{"formula": "bare W(110) surface", "case": "reaction AlMe3 → AlMe2* + Me* (AlMe3 = trimethylaluminium) at a full inhibitor layer of acetic acid (bound by AcOH → C2H3O2* + ½ H2; 7.4 per nm²), 1.48 nm² cell, gas at 10 Pa", "xc": "transition-state theory on optB88-vdW//r²SCAN+rVV10", "remark": "not checked against measurements; from a constrained structure, not a true saddle; the final products' energy is unknown; with estimated vibrations", "log₁₀ of the net reaction rate per surface site (s⁻¹) at 150 °C, side reactions ignored": -60.0, "log₁₀ of the net reaction rate per surface site (s⁻¹) at 250 °C, side reactions ignored": -48.7, "log₁₀ of the net reaction rate per surface site (s⁻¹) at 350 °C, side reactions ignored": -41.2}
{"formula": "amorphous SiO2 with 4.1 OH/nm²", "case": "reaction [C4H7O2]* + Hf(NMe2)4 → NMe2* + [C4H7O2]Hf(NMe2)3 (Hf(NMe2)4 = tetrakis(dimethylamido)hafnium) at a full inhibitor layer of butanoic acid (bound by nPrCOOH + OH* → C4H7O2* + H2O; 3.4 per nm²), less one molecule per cell,, 1.45 nm² cell, gas at 10 Pa", "xc": "transition-state theory on r²SCAN+rVV10", "remark": "not checked against measurements; a higher saddle may lie on the way; an unconfirmed saddle; one patch of a glass that a learned potential made; the by-product is still bonded; the slab has a lower form; with estimated vibrations", "log₁₀ of the net reaction rate per surface site (s⁻¹) at 150 °C, side reactions ignored": -9.1, "log₁₀ of the net reaction rate per surface site (s⁻¹) at 250 °C, side reactions ignored": -8.4, "log₁₀ of the net reaction rate per surface site (s⁻¹) at 350 °C, side reactions ignored": -7.9}
{"formula": "a-Si3N4 with 4.3 NH2/nm² and 4.3 NH/nm²", "case": "reaction N-H* + Ru(tmm)(CO)3 → N-Ru(CO)3(tmm·H)* (Ru(tmm)(CO)3 = tricarbonyl(trimethylenemethane)ruthenium) at a full inhibitor layer of methanesulfonic acid (bound by MeSO3H + NH2* → CH3SO3* + NH3; 3.4 per nm²), less one molecule per cell,, 1.16 nm² cell, gas at 10 Pa", "xc": "transition-state theory on HSE06-D3(BJ)//r²SCAN+rVV10", "remark": "not checked against measurements; its edge-sharing tetrahedra may be unusually reactive; one patch of a glass that a learned potential made; the product can fall back, so it assumes a further step that takes 1 s; the slab has a lower form; with estimated vibrations", "log₁₀ of the net reaction rate per surface site (s⁻¹) at 150 °C, side reactions ignored": -21.9, "log₁₀ of the net reaction rate per surface site (s⁻¹) at 250 °C, side reactions ignored": -20.3, "log₁₀ of the net reaction rate per surface site (s⁻¹) at 350 °C, side reactions ignored": -19.2}
{"formula": "bare Mo(110) surface", "case": "reaction MoCl5 → MoCl4* + Cl* at a full inhibitor layer of butanoic acid (bound by nPrCOOH → C4H7O* + O* + ½ H2; 3.9 per nm²), less one molecule per cell,, 1.54 nm² cell, gas at 10 Pa", "xc": "transition-state theory on r²SCAN+rVV10", "remark": "not checked against measurements; other bonds change too; with estimated vibrations", "log₁₀ of the net reaction rate per surface site (s⁻¹) at 250 °C, side reactions ignored": 4.1, "log₁₀ of the net reaction rate per surface site (s⁻¹) at 400 °C, side reactions ignored": 4.1, "log₁₀ of the net reaction rate per surface site (s⁻¹) at 550 °C, side reactions ignored": 4.0}
{"formula": "bare Ru(0001) surface", "case": "reaction [C5H6O2]H* + RuCp2 → [C5H6O2]Ru(C5H5)* + CpH (RuCp2 = bis(cyclopentadienyl)ruthenium) at a full inhibitor layer of acetylacetone (enol) (bound by Hacac → C5H7O2* + ½ H2; 2.5 per nm²), 1.57 nm² cell, gas at 10 Pa", "xc": "transition-state theory on r²SCAN+rVV10", "remark": "not checked against measurements; the product can fall back, so it assumes a further step that takes 1 s; with estimated vibrations", "log₁₀ of the net reaction rate per surface site (s⁻¹) at 150 °C, side reactions ignored": -22.3, "log₁₀ of the net reaction rate per surface site (s⁻¹) at 250 °C, side reactions ignored": -17.7, "log₁₀ of the net reaction rate per surface site (s⁻¹) at 350 °C, side reactions ignored": -14.4}
{"formula": "pristine (100) surface of TiN", "case": "reaction [C2H3O2]* + Ru(tmm)(CO)3 → [C2H3O2]Ru(tmm)(CO)2* + CO (Ru(tmm)(CO)3 = tricarbonyl(trimethylenemethane)ruthenium) at a full inhibitor layer of acetic acid (bound by AcOH → C2H3O2* + ½ H2; 5.6 per nm²), 1.78 nm² cell, gas at 10 Pa", "xc": "transition-state theory on optB88-vdW//r²SCAN+rVV10", "remark": "not checked against measurements; from a constrained structure, not a true saddle; the final products' energy is unknown; with estimated vibrations", "log₁₀ of the net reaction rate per surface site (s⁻¹) at 150 °C, side reactions ignored": -44.9, "log₁₀ of the net reaction rate per surface site (s⁻¹) at 250 °C, side reactions ignored": -36.7, "log₁₀ of the net reaction rate per surface site (s⁻¹) at 350 °C, side reactions ignored": -31.2}
{"formula": "amorphous Al2O3 with 7.2 OH/nm²", "case": "reaction [C6H13S]* + Mo(CO)6 → [C6H13S]Mo(CO)5* + CO at a full inhibitor layer of hexanethiol (bound by HexSH + OH* → C6H13S* + H2O; 4.5 per nm²), 1.11 nm² cell, gas at 10 Pa", "xc": "transition-state theory on rev-vdW-DF2//r²SCAN+rVV10", "remark": "not checked against measurements; from a constrained structure, not a true saddle; one patch of a glass that a learned potential made; the slab has a lower form; with estimated vibrations", "log₁₀ of the net reaction rate per surface site (s⁻¹) at 150 °C, side reactions ignored": -33.2, "log₁₀ of the net reaction rate per surface site (s⁻¹) at 250 °C, side reactions ignored": -26.9, "log₁₀ of the net reaction rate per surface site (s⁻¹) at 350 °C, side reactions ignored": -22.6}
{"formula": "amorphous HfO2 with 6.7 OH per nm²", "case": "reaction Ru(tmm)(CO)3 → Ru(tmm)(CO)2* + CO (Ru(tmm)(CO)3 = tricarbonyl(trimethylenemethane)ruthenium) at a full inhibitor layer of acetic acid (bound by AcOH + OH* → C2H3O2* + H2O; 6.7 per nm²), less one molecule per cell,, 1.19 nm² cell, gas at 10 Pa", "xc": "transition-state theory on rev-vdW-DF2//r²SCAN+rVV10", "remark": "not checked against measurements; a surface atom is drawn up, over an unknown barrier; from a constrained structure, not a true saddle; one patch of a glass that a learned potential made; the final products' energy is unknown; with estimated vibrations", "log₁₀ of the net reaction rate per surface site (s⁻¹) at 150 °C, side reactions ignored": -51.8, "log₁₀ of the net reaction rate per surface site (s⁻¹) at 250 °C, side reactions ignored": -42.0, "log₁₀ of the net reaction rate per surface site (s⁻¹) at 350 °C, side reactions ignored": -35.3}
{"formula": "bare Cu(111)", "case": "reaction RuCpEt(CO)2 → Ru(C5H5)(CO)2* + Et* (RuCpEt(CO)2 = dicarbonyl(cyclopentadienyl)(ethyl)ruthenium), 0.88 nm² cell, gas at 10 Pa", "xc": "transition-state theory on rev-vdW-DF2//r²SCAN+rVV10", "remark": "this method missed its lab check on sticking probabilities; a lower path may exist; the saddle may be that of another motion; with estimated vibrations", "log₁₀ of the net reaction rate per surface site (s⁻¹) at 150 °C, side reactions ignored": -6.2, "log₁₀ of the net reaction rate per surface site (s⁻¹) at 250 °C, side reactions ignored": -5.4, "log₁₀ of the net reaction rate per surface site (s⁻¹) at 350 °C, side reactions ignored": -5.4, "log₁₀ of the net reaction rate per surface site (s⁻¹) at 450 °C, side reactions ignored": -6.4}
{"formula": "Cu2O(100) with 5.6 bridging OH/nm² (model of native copper oxide)", "case": "reaction Ru(C6H6)(chd) → Ru(C6H6)* + chd (Ru(C6H6)(chd) = (benzene)(1,3-cyclohexadiene)ruthenium), 1.43 nm² cell, gas at 10 Pa", "xc": "transition-state theory on optB88-vdW//r²SCAN+rVV10", "remark": "r2SCAN+rVV10 missed its lab check on sticking probabilities; a lower path may exist; from a constrained structure, not a true saddle; with estimated vibrations", "log₁₀ of the net reaction rate per surface site (s⁻¹) at 150 °C, side reactions ignored": -21.9, "log₁₀ of the net reaction rate per surface site (s⁻¹) at 250 °C, side reactions ignored": -18.1, "log₁₀ of the net reaction rate per surface site (s⁻¹) at 350 °C, side reactions ignored": -15.5, "log₁₀ of the net reaction rate per surface site (s⁻¹) at 450 °C, side reactions ignored": -13.6}
{"formula": "bare Co(0001) surface", "case": "reaction CoCp2 → C10H9Co* + H* (by C-H scission; CoCp2 = bis(cyclopentadienyl)cobalt) at a full inhibitor layer of aniline (bound by aniline → C6H6N* + ½ H2; 2.0 per nm²), 1.47 nm² cell, gas at 10 Pa", "xc": "transition-state theory on optB88-vdW//r²SCAN+rVV10", "remark": "not checked against measurements; an unconfirmed saddle; assumes that the H is carried off; its electronic state is in doubt; the inhibitors move aside, over an unknown barrier; with estimated vibrations", "log₁₀ of the net reaction rate per surface site (s⁻¹) at 150 °C, side reactions ignored": -0.1, "log₁₀ of the net reaction rate per surface site (s⁻¹) at 250 °C, side reactions ignored": -0.1, "log₁₀ of the net reaction rate per surface site (s⁻¹) at 350 °C, side reactions ignored": -0.2}
{"formula": "amorphous TiO2 with 4.1 OH/nm²", "case": "reaction O-H* + Ru(tmm)(CO)3 → O-Ru(CO)3(tmm·H)* (Ru(tmm)(CO)3 = tricarbonyl(trimethylenemethane)ruthenium) at a full inhibitor layer of butylphosphonic acid (bound by BuPO3H2 + OH* → PC4H10O3* + H2O; 3.4 per nm²), 1.46 nm² cell, gas at 10 Pa", "xc": "transition-state theory on rev-vdW-DF2//r²SCAN+rVV10", "remark": "not checked against measurements; from a constrained structure, not a true saddle; one patch of a glass that a learned potential made; the final products' energy is unknown; with estimated vibrations", "log₁₀ of the net reaction rate per surface site (s⁻¹) at 150 °C, side reactions ignored": -65.4, "log₁₀ of the net reaction rate per surface site (s⁻¹) at 250 °C, side reactions ignored": -53.0, "log₁₀ of the net reaction rate per surface site (s⁻¹) at 350 °C, side reactions ignored": -44.7}
{"formula": "a-WO3 surface (4.1 OH nm⁻²) representing the native oxide of tungsten", "case": "reaction O-H* + Ru(tmm)(CO)3 → O-Ru(CO)3(tmm·H)* (Ru(tmm)(CO)3 = tricarbonyl(trimethylenemethane)ruthenium) at a full inhibitor layer of butylphosphonic acid (bound by BuPO3H2 + OH* → PC4H10O3* + H2O; 1.4 per nm²), 1.46 nm² cell, gas at 10 Pa", "xc": "transition-state theory on HSE06-D3(BJ)//r²SCAN+rVV10", "remark": "not checked against measurements; one patch of a glass that a learned potential made; the product can fall back, so it assumes a further step that takes 1 s; with estimated vibrations", "log₁₀ of the net reaction rate per surface site (s⁻¹) at 150 °C, side reactions ignored": -2.7, "log₁₀ of the net reaction rate per surface site (s⁻¹) at 250 °C, side reactions ignored": -4.9, "log₁₀ of the net reaction rate per surface site (s⁻¹) at 350 °C, side reactions ignored": -6.3}